At the DFT (PBE) level, a 2D slab of yttrium zirconium chloride YZrCl2 (+1.2% in-plane biaxial strain) shows a lowest optical phonon at the zone centre (negative if imaginary) of 74.74 cm⁻¹. According to DFT (PBEsol), the silver aluminum telluride AgAlTe2 in P-3m1 (-1.5% biaxial strain parallel to (0001)) has a density of states within about 0.2 eV of the Fermi level of 0.188 states/eV per atom, a mean Fermi velocity of 5.258 10⁵ m/s, an energy relative to the unstrained cell of 2.862 meV/atom and a mean in-plane stress, positive in tension of -1.284 GPa. According to HSE06@PBE, In2O5Si in Pnma has a calculated smallest direct gap of 3.784 eV. Experimentally, O2Sn (P42/mnm) has an electron mass of 0.3 m_e (density-of-states). According to DFT (PBE), rutile O2Sn in P42/mnm has a mean electron mass of 0.16 electron masses. At the MACE-MPA-0 (machine-learned potential) level, WTaIrPt in Pmm2 shows a bulk modulus of 300 GPa. At the DFT (PBEsol) level, the La-Au-Ag-Al compound La2AuAgAl6 in P4mm (-2% [010] uniaxial strain) shows a lattice constant a of 4.300 Å, a lattice constant c of 11.03 Å, a density of 6.061 g/cm³, a mean distance to the nearest neighbour of 2.661 Å, a shortest distance from Al to its first shell of neighbours of 2.496 Å and a longest distance from Al to its first shell of neighbours of 2.693 Å. At the DFT (PBEsol) level, alpha-B (-0.75% [1-100] uniaxial strain) shows a lowest optical phonon at the zone centre (negative if imaginary) of 488.4 cm⁻¹. According to PET-OMat-S (machine-learned potential), the cadmium manganese sulfide CdMnS2 in Cm (+2.4% [100] uniaxial strain) has a volume of 24.3 Å³ per atom. At the SevenNet-l3i5 (machine-learned potential) level, Ge4Nb3Sb2TaZn2 in I4mm shows an elastic constant C44 of 38.33 GPa, a Poisson's ratio (Hill average) of 0.345, a longitudinal speed of sound in a polycrystal of 4.844 km/s, a transverse speed of sound in a polycrystal of 2.357 km/s and an elastic Debye temperature of 298.2 K. At the MACE-MPA-0 (machine-learned potential) level, the barium lead zirconium oxide Ba2PbZrO6 in P4/mmm shows a lowest optical phonon at the zone centre (negative if imaginary) of -60.51 cm⁻¹. According to SevenNet-l3i5 (machine-learned potential), the lead hafnium zirconium oxide Pb3Hf2ZrO9 in P4/mmm has an energy of formation of -2.49 eV per atom. According to DFT (r2SCAN), the strontium nickel tungsten oxide Sr2NiWO6 in Fm-3m (in the unit cell of Ba2NiWO6) (remark: doubtful) has a mean electron mass of 0.89 electron masses.